| Crystal | Symmetry | System | Theory | Remark | Result |
|---|---|---|---|---|---|
| RhSi | #62 | substitutional Si on the Rh sublattice paired with a single Rh vacancy | r2SCAN meta-GGA | this method missed its lab check on diffusion in compounds; a lower path may exist | migration barrier along the a axis 2.81 eV; total activation enthalpy of diffusion along [100], ΔHf + ΔHm, at stoichiometry and 300 °C 7.41 eV; migration barrier along the a axis relative to the lowest metastable state on the path 2.72 eV; Em along b 2.68 eV; b-axis diffusion activation energy, E_f + Em, stoichiometric crystal at 300 °C 7.28 eV; b-direction migration barrier Em (reference: lowest metastable intermediate on the path) 2.60 eV |
| gold cluster containing 5 atoms, supported on tantalum(110) | - | unreacted with the surface | DFT (PBEsol) | the same calculation in r2SCAN+rVV10 missed its lab check | energy of the heaped or upright form less the flat-lying form 1.58 eV |
| amorphous In-Ga-Zn oxide (In:Ga:Zn = 10:1:1) | - | In atom (bonded to 5 O and 1 H; to 6 O without the defect; 2.20 Å from the defect) at interstitial H (charge -1; as H on metal; nearest metals In at 1.7 Å, In at 2.2 Å, Zn at 2.3 Å, Zn at 3.4 Å and In at 3.5 Å) | LAK on r²SCAN geometries | such values missed their lab check, which had only other elements; a learned potential made the glass; usually not the lowest form at this charge; includes a lasting rearrangement of the glass | ¹¹⁵In nuclear quadrupole coupling constant (C_Q) -263 MHz |
| a-SiO2 (4.1 OH/nm²) | - | reaction [C4H7O2]* + Hf(NMe2)4 → NMe2* + [C4H7O2]Hf(NMe2)3 (Hf(NMe2)4 = tetrakis(dimethylamido)hafnium) at a full inhibitor layer of butanoic acid (bound by nPrCOOH + OH* → C4H7O2* + H2O; 3.4 per nm²), less one molecule per cell,, 1.45 nm² cell, gas at 10 Pa | transition-state theory on ωB97M-V//r²SCAN+rVV10 | not checked against measurements; a higher saddle may lie on the way; an unconfirmed saddle; one patch of a glass that a learned potential made; the by-product is still bonded; the slab has a lower form; with estimated vibrations | log10(net TOF / s⁻¹) at 150 °C, without competing reactions -6.9; log10(net TOF / s⁻¹) at 250 °C, without competing reactions -6.6; log10(net TOF / s⁻¹) at 350 °C, without competing reactions -6.4 |
| initially bare rutile-phase TiO2(110) with O replaced by Cl (2 Cl per O) at an areal density of 7.8 O nm⁻² | - | 1.15 nm² cell | r²SCAN+rVV10 | a rebuilt layer, which a real surface needn't reach; sensitive to the slab's thickness | E_VBM − E_vac for the upper half of the slab -8.10 eV; lowest unoccupied state in the upper half of the slab, referenced to the vacuum level -6.34 eV |
| Co→Ru substitution (Co in place of Ru) at the Σ3 (112)[1-10] symmetric tilt GB in CsCl-structure RuAl | - | one solute atom per 0.87 nm² | DFT (PBEsol) | not checked against measurements | solute binding energy at the most stable site relative to a substitutional site in bulk RuAl, negative if bound 0.01 eV |
| the reaction cyclo[C(CH2CH3)CH2CH2CH2CH2CH2]* → cyclo[C(CH2CH3)CH2CH2CH2CH2CH]* + H* on Ru(0001) | - | - | RPBE//rev-vdW-DF2 | - | ETS − EIS, with the adsorbed reactant as initial state 0.45 eV |
| GeCl4 adsorbed on Si(100)-(2×1) with one OH and one H per dimer, all OH on the same side of the row | - | coverage 0.85 per nm², intact | rev-vdW-DF2//r²SCAN+rVV10 | not checked against measurements; the clean slab may have lower forms; at best metastable, as a reacted form is lower in r2SCAN+rVV10 | Ead (negative values indicate attraction to the surface) -0.37 eV |
| amorphous In-Ga-Zn oxide (In:Ga:Zn = 1:1:2) | - | O atom (bonded to 2 In and 2 Zn; 3.16 Å from the defect) at an O vacancy (charge +2; the missing O was bonded to 1 In and 3 Zn; nearest metals Zn at 2.0 Å, Zn at 2.0 Å, Zn at 2.3 Å, In at 2.4 Å and In at 3.3 Å) | r2SCAN meta-GGA | such values missed their lab check; a learned potential made the glass; includes a lasting rearrangement of the glass | ¹⁷O QCC (C_Q) 2.20 MHz; asymmetry ηQ of the quadrupole coupling tensor 0.61 |
| CH3O* on Rh(211) | - | 1.07 nm² cell | rev-vdW-DF2 | the surface itself rearranges; at best metastable in rev-vdW-DF2 | average formation energy ΔE_form per adsorbed species at 13.1 adsorbates/nm², with gaseous CH4, H2O and H2 as references 1.65 eV |
| the gas-phase dissociative ionization e⁻ + VF → V + F⁺ + 2 e⁻ | - | - | PBE0-D3(BJ)//ωB97X-D3(BJ) | not checked against measurements; a ground state's spin is unsure | thermochemical threshold at 0 K 23.35 eV |
| wurtzite GaN | P63mc | O on N's site next to P on N's site, charge +1, atom: O with 4 Ga at 2.01 to 2.03 Å, part of the defect | r²SCAN ΔSCF | such values missed their lab check | ΔEB(O 1s) relative to O_N (q = +1) -0.05 eV; initial-state contribution to the O 1s core-level shift relative to substitutional O on the N site in charge state +1 -0.03 eV; final-state relaxation contribution to the O 1s BE shift (reference: O on the N sublattice at charge +1) -0.02 eV |
| wurtzite Al0.67Sc0.33N with La on 2.08% of the cation sites | - | stress-free, one quasi-random Al31Sc16LaN48 cell | DFT (PBEsol) | the same calculation in HSE06 missed its lab check | theoretical bandgap energy (counting any defect levels) 3.1 eV |
| an O vacancy with added S near the interface of amorphous HfO2 on amorphous In3GaZn2O8 | - | 0.1 Å into the amorphous HfO2 from interface 1 | HSE06 hybrid DFT | one site in one model; a lower structure may be missing; not checked against measurements | binding energy Eb referenced to an isolated S atom, positive for a bound state, for the Fermi level at the conduction band minimum of amorphous In3GaZn2O8 2.50 eV |
| adsorbate-free W(110) | - | S atom (in C6H5S; bonded to C, and to 3 W of the surface) of reacted PhSH (split into C6H5S (on W) and H (on W)), coverage 0.88 per nm² | PBEsol ΔSCF on r²SCAN+rVV10 geometries | not checked against measurements; other products may be lower | core-level S 2p3/2 binding-energy shift (relative to S bonded to H and C in gaseous PhSH, after adding the adsorbate-free surface's work function) -1.40 eV |
| Cu2O | Pn-3m | N on O's site next to N on O's site, charge -1, D2d symmetry, local vibrational mode: the 3rd highest of 3, shared by the defect's N and N, 2-fold degenerate | HSE06 at r²SCAN's lattice | its lab check passed, but had no case like this | harmonic frequency ω 708 cm^-1 |
| TiN | #225 | titanium vacancy at the unstable stacking fault (USF) on (110) for a slip vector of 1/2[1-10] | r2SCAN meta-GGA | - | defect relaxation volume away from the fault, in the bulk-like region -3.2 Å^3 |
| BN | #216 | Li_i center, charge +1, no free-carrier scattering, 1e20 defects/cm³ | r²SCAN + T-matrix and Boltzmann transport | this method missed its lab check on dopants that give free carriers; the defect's scattering is probably a little low | mean phonon relaxation rate due to defect scattering at 3 THz 0.037 ns⁻¹; mean phonon relaxation rate due to defect scattering at 4 THz 0.12 ns⁻¹; mean phonon relaxation rate due to defect scattering at 6 THz 0.63 ns⁻¹; mean phonon relaxation rate due to defect scattering at 8 THz 2.1 ns⁻¹; mean phonon relaxation rate due to defect scattering at 12 THz 13 ns⁻¹; mean phonon relaxation rate due to defect scattering at 16 THz 53 ns⁻¹ |
| vapor-phase conversion of WF6 to W(N(CH3)2)F5 by protonolysis with HN(CH3)2 (byproduct HF) | - | - | ωB97X-D3(BJ) | - | molar reaction entropy ΔrS at T = 298 K and p = 1 bar -2.1 J/(mol K); ΣZPE(products) − ΣZPE(reactants) -9.3 kJ mol⁻¹ |
| layered hexagonal (held flat) GaN with Y on 8.33% of the cation sites | - | clamped to the wurtzite phase's (0001) plane at -3% biaxial strain, one quasi-random Ga44Y4N48 cell | r²SCAN+rVV10 | not checked against measurements | a-axis lattice parameter 3.135 Å; c-axis length 5.837 Å |
| clean molybdenum (110) surface | - | MoOCl4 adsorbed on a full inhibitor layer of ethanol (bound by EtOH → C2H5O* + ½ H2; 5.9 per nm²), 1.54 nm² cell | transition-state theory on optB88-vdW//r²SCAN+rVV10 | not checked against measurements; the adsorbed precursor is ionized, so this holds only at about one per cell; with estimated vibrations | Arrhenius activation energy of molecular desorption at 400 °C 2.53 eV; log10(k_des/s⁻¹) for molecular desorption at 250 °C -7.8; log10(k_des/s⁻¹) for molecular desorption at 400 °C -2.3; log10(k_des/s⁻¹) for molecular desorption at 550 °C 1.1 |
| InGaZnO4 (R3m) with Ca on 25% of the Zn sites (3.1×10²¹ cm⁻³) | - | crystal with Ga and Zn in separate layers, periodic array of neutral dopants, at the undoped r2SCAN lattice, no spin-orbit coupling | LAK on r²SCAN geometries | not checked against measurements | number of free carriers per dopant atom in the host bands 0.00 |
| HCl adsorbed on bare Ir(111) | - | coverage 0.98 per nm², intact | RPA@PBEsol//r²SCAN+rVV10 | not checked against measurements; at best metastable, as a reacted form is lower in r2SCAN+rVV10 | Ead (negative values indicate attraction to the surface) -0.11 eV |
| bulk GaF3 crystal | R-3c | etch reaction GaF3(s) + 2 NH3(g) → GaF3(NH3)2(g) | HSE06-D3(BJ)//r²SCAN+rVV10 | only r2SCAN+rVV10 has a lab check's verdict | overall ΔE per removed atom -0.04 eV |
| layered hexagonal (held flat) Al0.75Sc0.25N with La on 12.5% of the cation sites | - | stress-free, one quasi-random Al30Sc12La6N48 cell | HSE06 on r²SCAN+rVV10 geometries | this method missed its lab check | theoretical bandgap energy (counting any defect levels) 2.7 eV |
| β-Si3N4(0001) with 6.0 NH2 and 6.0 NH per nm² | - | band of the scissor of NH2 bonded to Si (4 modes per cell) at the reacting site before the step N-H* + SiMe3(NMe2) → N-SiMe2(NMe2)* + CH4, 1.5 nm² cell | r²SCAN+rVV10 | such values missed their lab check in r2SCAN+rVV10 | ω_harm (lowest mode of the band) 1524 cm^-1; max. harmonic freq. in the band 1532 cm^-1; harmonic vibrational wavenumber for light polarised along the surface normal 1532 cm^-1; harmonic wavenumber ν̃ probed by an in-plane electric field 1526 cm^-1 |
| third intermediate in the aqueous cleavage of the Ge-O bond of GeCl3-OGeH3 (a cluster model of GeO2) by F⁻ | - | 3 further explicit waters, etchant at 1 mol/L, associative path; at this point: adduct | ωB97M-V/SMD//B3LYP-D4 | - | Wiberg bond index (WBI) for the Ge-O bond to the departing group 0.41; partial charge on the central Ge from IAO population analysis 1.35 e; IAO atomic charge on the departing O atom -0.77 e; new-bond Ge–F Wiberg index 0.50 |
| second transition state in the aqueous cleavage of the Si-O bond of Si(OH)2(O⁻)-OSiH3 (a cluster model of SiO2 in an alkali) by acid hydrolysis with H3O⁺ | - | 3 further explicit waters, etchant at 1 mol/L, associative path; at this point: 2 H transfers | ωB97M-V/SMD//B3LYP-D4 | - | Wiberg bond index (WBI) for the Si-O bond to the departing group 0.56; partial charge on the central Si from IAO population analysis 1.86 e; IAO atomic charge on the departing O atom -1.04 e |
| O vacancy in the vicinity of the a-SiO2/a-Hf0.5Zr0.5O2 interface | - | 5.6 Å into the amorphous Hf0.5Zr0.5O2 from interface 1, at a site bonded to 3 Zr | HSE06 hybrid DFT | one site in one model | net spin magnetic moment in charge state +2 0.00 μB; minimum Zr–Zr distance across the vacancy (q = +2) 3.18 Å |
| Al2Y | #227 | Vac_Al center | r²SCAN + dilute-defect thermodynamics with r²SCAN vibrations | this method missed its lab check on diffusion in compounds | log10 of the equilibrium defect concentration per lattice site at 400 °C in the stoichiometric crystal -12.0; base-10 logarithm of the equilibrium number of defects per lattice site at 400 °C in off-stoichiometric material with 0.2 at.% excess aluminum -15.2; base-10 logarithm of the equilibrium number of defects per lattice site at 400 °C in off-stoichiometric material with 0.2 at.% excess yttrium -8.4 |
| amorphous-phase InGaZnO4 | - | H atom (of a hydroxyl; nearest O at 0.973 and 2.18 Å; its O has Ga at 2.15 Å (which has 3 O), In at 2.30 Å (5 O), In at 2.40 Å (6 O)) at interstitial H (charge -1; as a hydroxyl; nearest metals In at 2.5 Å, Ga at 2.6 Å, Ga at 2.7 Å, In at 2.8 Å and Ga at 2.9 Å) | r2SCAN meta-GGA | such values missed their lab check, which had only other elements; a learned potential made the glass; metals trap two of the electrons, and in HSE06 such forms are almost never as stable as charge +1 | electric quadrupole coupling constant C_Q of the ²H nucleus 0.278 MHz; asymmetry ηQ of the quadrupole coupling tensor 0.04 |
| amorphous WO3 with 4.1 OH per nm² (a model of tungsten's native oxide), carrying the product of O-H* + Ru(EtCp)2 → O-Ru(EtCp)* + EtCpH | - | reaction Ru(EtCp)* + H2 → RuH(EtCp)* + H* (with that H on an atom that held the fragment), 1.46 nm² cell | r²SCAN+rVV10 | may be too low, as electrons probably enter the slab's coarsely sampled conduction band; one patch of a glass that a learned potential made | atoms-in-molecules (AIM) charge of the reacting O atom at the transition state -1.11 e; atoms-in-molecules (AIM) charge of the reacting Ru atom at the transition state 0.82 e |